We ran DFT (r2SCAN) on ordered Mg₀.₂Zn₀.₈S₀.₈Te₀.₂ in R3m, No. 160 and found that its formation energy from the elements is -0.99 eV atom⁻¹. When Al4GaPAs4 in R3m is calculated with DFT (r2SCAN), the formation energy from the elements is -0.61 eV atom⁻¹. We ran LAK on defect chalcopyrite zinc aluminum telluride (remark: doubtful: it includes the strain energy of another functional's geometry) and found that its formation energy from the elements is -0.54 eV atom⁻¹. When cubic perovskite strontium metasilicate is calculated with RPA@r²SCAN, the formation energy from the elements is -3.06 eV atom⁻¹. In the lab, SrSiO3 (C2/c) shows a formation enthalpy of -390.4 kcal/mol (298 K). We ran r²SCAN+D3(BJ) on ordered SnS₁.₅Te₀.₂₅Se₀.₂₅ in Cm, No. 8 and found that its formation energy from the elements is -0.49 eV atom⁻¹. When SnIn₃Sr₂ in Cm, No. 8 is calculated with PET-OMAD-S (machine-learned potential), the formation energy from the elements is -0.50 eV atom⁻¹. When Al₃NiLa₄ in Pmm2, No. 25 is calculated with DFT (r2SCAN), the formation energy from the elements is -0.36 eV atom⁻¹. When In3AsSb2 in P63mc is calculated with DFT (PBEsol), the formation energy from the elements is -0.08 eV atom⁻¹. We ran hybrid DFT (HSE06) on Al₄CuRu₃ in P4/mmm, No. 123 (remark: doubtful: it includes the strain energy of another functional's geometry) and found that its formation energy from the elements is -0.78 eV atom⁻¹. When Ba₃SSe₂ in Immm, No. 71 is calculated with DFT (r2SCAN), the formation energy from the elements is -2.40 eV atom⁻¹. We ran hybrid DFT (HSE06) on Rb2Na2MgZn3As4 in Fmm2 and found that its formation energy from the elements is -0.55 eV atom⁻¹. When Al2NP in Pmc21 is calculated with DFT (r2SCAN), the formation energy from the elements is -1.01 eV atom⁻¹.